- TiIr2Ga in I4/mmm: DFT-PBEsol ΔH<sub>f</sub> -0.8 eV per atom